DFT results

Crystal; Case; Method; Remark; Reaction threshold energy from thermochemistry at 0 K [eV]
the gas-phase dissociative ionization e⁻ + Ge(hmds) → Ge + hmds⁺ (rearranged) + 2 e⁻; hmds: bis(trimethylsilyl)amido; PBE0-D3(BJ)//ωB97X-D3(BJ); "not checked against measurements; an atom's spin-orbit lowering may be too small"; 9.35
gas-phase ion-pair formation e⁻ + Ge(tBu)Cl3 → GeCl3⁻ + tBu⁺ + e⁻; -; PBE0-D3(BJ)//ωB97X-D3(BJ); not checked against measurements; 5.96
formation of the N2⁺/W(CO)2⁻ ion pair in electron collisions with free W(CO)2(N2) molecules; -; r²SCAN-D4//ωB97X-D3(BJ); not checked against measurements; 15.54
dissociative electron attachment to gas-phase SiOBr yielding SiBr⁻ + O; -; ωB97M-V//ωB97X-D3(BJ); not checked against measurements; 4.33
gas-phase dissociative ionization e⁻ + SiH2(nPr) → SiH2 + nPr⁺ (rearranged) + 2 e⁻; -; ωB97M-V//ωB97X-D3(BJ); not checked against measurements; 9.58
gas-phase dissociative electron attachment e⁻ + RhCp(NMe3) → Rh(NMe3)⁻ + Cp; -; B2GP-PLYP-D3(BJ)//ωB97X-D3(BJ); not checked against measurements; 3.46
the gas-phase ion-pair formation e⁻ + WH2Cl2 → WHCl2⁺ + H⁻ + e⁻; -; ωB97M-V//ωB97X-D3(BJ); not checked against measurements; 10.33
fragmentation of a free Ru(O2CH) molecule into Ru⁺ + O2CH⁻ by inelastic electron scattering; -; PBE0-D3(BJ)//ωB97X-D3(BJ); "not checked against measurements; an atom's spin-orbit lowering may be too small"; 7.53
gas-phase dissociative electron attachment e⁻ + SiMe2Br2 → SiMeBr2 + CH3⁻; -; ωB97M-V//ωB97X-D3(BJ); not checked against measurements; 3.92
ion-pair production in the gas phase (e + GaHI → GaH⁺ + I⁻ + e); -; PBE0-D3(BJ)//ωB97X-D3(BJ); not checked against measurements; 7.25
the gas-phase dissociative electron attachment e⁻ + Zn(allyl)Cl → ZnCl⁻ + allyl; -; r²SCAN-D4//ωB97X-D3(BJ); not checked against measurements; 0.19
gas-phase dissociative electron attachment e⁻ + HfCp(OH)2 → HfCp(OH) + OH⁻; -; r²SCAN-D4//ωB97X-D3(BJ); not checked against measurements; 3.98
the gas-phase dissociative ionization e⁻ + SeCl(SMe) → SeCl⁺ + SMe + 2 e⁻; -; B2GP-PLYP-D3(BJ)//ωB97X-D3(BJ); not checked against measurements; 11.68
ionizing electron–SiH2(NiPr2) collision in the gas phase that yields the SiH2 cation, a neutral NiPr2 fragment and 2 free electrons; -; ωB97M-V//ωB97X-D3(BJ); not checked against measurements; 11.85
Se(CF3) + Cl⁻ channel of DEA to gaseous Se(CF3)Cl; -; ωB97M-V//ωB97X-D3(BJ); not checked against measurements; -1.00
ion-pair production in the gas phase (e + AlFCl2 → AlCl2⁺ + F⁻ + e); -; B2GP-PLYP-D3(BJ)//ωB97X-D3(BJ); not checked against measurements; 11.01
dissociative electron attachment to gas-phase IrClBr3 yielding IrClBr2⁻ + Br; -; ωB97M-V//ωB97X-D3(BJ); "not checked against measurements; a ground state's spin is unsure"; -1.93
F⁺ fragment ion production via e⁻ + PbF4 → PbF3 + F⁺ + 2e⁻ in the gas phase; -; B2GP-PLYP-D3(BJ)//ωB97X-D3(BJ); not checked against measurements; 20.33
gas-phase dissociative ionization e⁻ + MoCl5(NHtBu) → MoCl5 + NHtBu⁺ (rearranged) + 2 e⁻; -; B2GP-PLYP-D3(BJ)//ωB97X-D3(BJ); "not checked against measurements; the neutral has a lower form"; 6.84
gas-phase dissociative electron attachment e⁻ + ZnH(OtBu) → Zn(OtBu) + H⁻; -; CCSD(T)//ωB97X-D3(BJ); not checked against measurements; 2.74
gas-phase dissociative electron attachment e⁻ + TiCpMe → TiMe⁻ + Cp; -; ωB97M-V//ωB97X-D3(BJ); not checked against measurements; 3.58
gas-phase ion-pair formation e⁻ + i-C3F7CN → CF3CF(CF2)CN⁺ + F⁻ + e⁻; parent molecule: heptafluoroisobutyronitrile; r²SCAN-D4//ωB97X-D3(BJ); not checked against measurements; 11.09
the gas-phase ion-pair formation e⁻ + Pd(allyl)(NH2) → Pd(NH2)⁻ + allyl⁺ + e⁻; -; ωB97M-V//ωB97X-D3(BJ); not checked against measurements; 9.50
gas-phase EI fragmentation IrO2Cl + e⁻ → [IrOCl]⁺ + O + 2e⁻; -; PBE0-D3(BJ)//ωB97X-D3(BJ); not checked against measurements; 14.74
the gas-phase dissociative ionization e⁻ + IrF3(OH) → IrF2(OH) + F⁺ + 2 e⁻; -; CCSD(T)//ωB97X-D3(BJ); not checked against measurements; 21.01
gas-phase ion-pair formation e⁻ + Co(allyl)(CO)3 → Co(CO)3⁺ + allyl⁻ + e⁻; -; r²SCAN-D4//ωB97X-D3(BJ); "not checked against measurements; the double hybrid and the other functionals disagree"; 9.87
the gas-phase dissociative electron attachment e⁻ + RhF2Cl → RhF2⁻ + Cl; -; r²SCAN-D4//ωB97X-D3(BJ); not checked against measurements; 0.00
the gas-phase dissociative ionization e⁻ + HfH2F2 → HfHF2 + H⁺ + 2 e⁻; -; r²SCAN-D4//ωB97X-D3(BJ); not checked against measurements; 16.93
gas-phase dissociative electron attachment e⁻ + GeH2Me2 → GeHMe2⁻ + H; -; ωB97M-V//ωB97X-D3(BJ); not checked against measurements; 2.32
gas-phase dissociative ionization e⁻ + GaMe2(hfac) → GaMe(hfac) + CH3⁺ + 2 e⁻; hfac: hexafluoroacetylacetonato; B2GP-PLYP-D3(BJ)//ωB97X-D3(BJ); not checked against measurements; 12.77
gas-phase dissociative electron attachment e⁻ + ZnPh → Zn + Ph⁻; -; CCSD(T)//ωB97X-D3(BJ); not checked against measurements; 0.08
gas-phase ion-pair formation e⁻ + SiH3(OMe) → SiH2(OMe)⁺ + H⁻ + e⁻; -; r²SCAN-D4//ωB97X-D3(BJ); not checked against measurements; 10.22